Formula & System & Method & Remark & O 1s binding energy shift in the initial-state approximation, relative to the O mean in the pristine film [eV] & Change in the atom's initial-state O 1s binding energy on introducing the defect [eV] \\
\hline
amorphous InGaZnO4 of low density (5.24 g/cm³) & O atom (bonded to 1 In, 1 Ga and 1 Zn; 3.39 Å from the defect) at an O vacancy (charge 0; the missing O was bonded to 2 In and 2 Zn; nearest metals In at 1.7 Å, Zn at 1.9 Å, In at 2.1 Å, Zn at 2.1 Å and Ga at 3.4 Å) & r2SCAN & not checked against measurements; a learned potential made the glass; with the core hole its sign may differ & -0.47 & -0.06 \\